DFT results

- Ge5O25As6 in R-3c, #167: r²SCAN+rVV10 mean electron mass 0.49 m_e